TiHf$_{2}$Te$_{6}$ (R-3) / PBEsol+DMFT / largest paramagnetic-state d-shell local moment at long times: 0.148 μ_B / instantaneous d-shell moment (maximum over sites): 1.521 μ_B / quasiparticle mass enhancement factor m*/m$_{b}$: 1.095
Bi$_{2}$FeBa$_{3}$O$_{9}$ (P-3m1), strained +4.5% in shear between [11-20] and [1-100] / PBEsol+DMFT / largest paramagnetic-state d-shell local moment at long times: 4.446 μ_B / instantaneous d-shell moment (maximum over sites): 4.511 μ_B
AgTiSc (P4/nmm) / PBEsol+DMFT / largest paramagnetic-state d-shell local moment at long times: 0.091 μ_B / instantaneous d-shell moment (maximum over sites): 1.682 μ_B / quasiparticle mass enhancement factor m*/m$_{b}$: 1.041
Co$_{2}$ZrAs$_{2}$ (I4/mmm), lattice fixed to that of ZrCo$_{2}$P$_{2}$ / PBEsol+DMFT / largest paramagnetic-state d-shell local moment at long times: 0.268 μ_B / instantaneous d-shell moment (maximum over sites): 1.315 μ_B / quasiparticle mass enhancement factor m*/m$_{b}$: 1.462
Co2PtNi2 (C2/m) / PBEsol+DMFT / largest paramagnetic-state d-shell local moment at long times: 1.103 μ_B / instantaneous d-shell moment (maximum over sites): 1.719 μ_B / quasiparticle mass enhancement factor m*/m$_{b}$: 2.498
Sn$_{4}$V$_{4}$Zr$_{3}$Hf (Amm2) / PBEsol+DMFT / largest paramagnetic-state d-shell local moment at long times: 0.400 μ_B / instantaneous d-shell moment (maximum over sites): 1.982 μ_B / quasiparticle mass enhancement factor m*/m$_{b}$: 1.337
WRuP$_{2}$ (P6$_{3}$/mmc) / PBEsol+DMFT / largest paramagnetic-state d-shell local moment at long times: 0.128 μ_B / instantaneous d-shell moment (maximum over sites): 1.431 μ_B / quasiparticle mass enhancement factor m*/m$_{b}$: 1.141
Sn$_{4}$NiMn$_{3}$Lu$_{2}$ (C222), lattice fixed to that of Lu$_{2}$Mn$_{3}$NiGe$_{4}$ / PBEsol+DMFT / largest paramagnetic-state d-shell local moment at long times: 2.056 μ_B / instantaneous d-shell moment (maximum over sites): 2.620 μ_B
V$_{2}$NbC$_{2}$ (R-3m) / PBEsol+DMFT / largest paramagnetic-state d-shell local moment at long times: 0.125 μ_B / instantaneous d-shell moment (maximum over sites): 1.769 μ_B / quasiparticle mass enhancement factor m*/m$_{b}$: 1.200
Cu$_{2}$Rh (Fd-3m) / PBEsol+DMFT / largest paramagnetic-state d-shell local moment at long times: 0.304 μ_B / instantaneous d-shell moment (maximum over sites): 1.228 μ_B / quasiparticle mass enhancement factor m*/m$_{b}$: 1.348
Y3CuO6 (P2/m) / PBEsol+DMFT / largest paramagnetic-state d-shell local moment at long times: 0.000 μ_B / instantaneous d-shell moment (maximum over sites): 0.814 μ_B
V$_{3}$HfN$_{2}$ (Amm2), lattice fixed to that of HfZr$_{3}$N$_{2}$ / PBEsol+DMFT / largest paramagnetic-state d-shell local moment at long times: 1.586 μ_B / instantaneous d-shell moment (maximum over sites): 2.486 μ_B / quasiparticle mass enhancement factor m*/m$_{b}$: 2.423
Rh$_{2}$IrTe$_{3}$S$_{6}$ (C2/m) / PBEsol+DMFT / largest paramagnetic-state d-shell local moment at long times: 0.000 μ_B / instantaneous d-shell moment (maximum over sites): 1.167 μ_B / quasiparticle mass enhancement factor m*/m$_{b}$: 1.006
RhLiSe$_{2}$ (R-3m) / PBEsol+DMFT / largest paramagnetic-state d-shell local moment at long times: 0.000 μ_B / instantaneous d-shell moment (maximum over sites): 1.162 μ_B
RhHgF$_{6}$ (R-3) / PBEsol+DMFT / largest paramagnetic-state d-shell local moment at long times: 0.909 μ_B / instantaneous d-shell moment (maximum over sites): 1.344 μ_B
FeB-type TiB / PBEsol+DMFT / largest paramagnetic-state d-shell local moment at long times: 0.117 μ_B / instantaneous d-shell moment (maximum over sites): 1.576 μ_B / quasiparticle mass enhancement factor m*/m$_{b}$: 1.145
VTe2 (P-3m1), +2.4% shear strain between [1-100] and [0001] / PBEsol+DMFT / largest paramagnetic-state d-shell local moment at long times: 1.224 μ_B / instantaneous d-shell moment (maximum over sites): 2.204 μ_B / quasiparticle mass enhancement factor m*/m$_{b}$: 2.210
Nb$_{2}$Ta$_{2}$Hf$_{4}$Si$_{3}$Ge (C2) / PBEsol+DMFT / largest paramagnetic-state d-shell local moment at long times: 0.109 μ_B / instantaneous d-shell moment (maximum over sites): 1.688 μ_B / quasiparticle mass enhancement factor m*/m$_{b}$: 1.025
AlMn$_{2}$Ge (I4mm), uniaxial strain ε = +1% along [110] / PBEsol+DMFT / largest paramagnetic-state d-shell local moment at long times: 0.427 μ_B / instantaneous d-shell moment (maximum over sites): 2.013 μ_B / quasiparticle mass enhancement factor m*/m$_{b}$: 1.559
Co$_{2}$Zn$_{3}$Y (Cmmm) / PBEsol+DMFT / largest paramagnetic-state d-shell local moment at long times: 0.562 μ_B / instantaneous d-shell moment (maximum over sites): 1.467 μ_B / quasiparticle mass enhancement factor m*/m$_{b}$: 1.896
Ni$_{2}$SrAs$_{2}$ (I4/mmm) / PBEsol+DMFT / largest paramagnetic-state d-shell local moment at long times: 0.078 μ_B / instantaneous d-shell moment (maximum over sites): 0.990 μ_B / quasiparticle mass enhancement factor m*/m$_{b}$: 1.271
SnTiS$_{2}$Se$_{2}$ (Pm) / PBEsol+DMFT / largest paramagnetic-state d-shell local moment at long times: 0.037 μ_B / instantaneous d-shell moment (maximum over sites): 1.435 μ_B / quasiparticle mass enhancement factor m*/m$_{b}$: 1.023
ZnFeMn$_{2}$ (F-43m) / PBEsol+DMFT / largest paramagnetic-state d-shell local moment at long times: 3.359 μ_B / instantaneous d-shell moment (maximum over sites): 3.563 μ_B
CuBrCl (P2$_{1}$/m), lattice fixed to that of AgBrCl / PBEsol+DMFT / largest paramagnetic-state d-shell local moment at long times: 0.030 μ_B / instantaneous d-shell moment (maximum over sites): 0.313 μ_B / quasiparticle mass enhancement factor m*/m$_{b}$: 1.004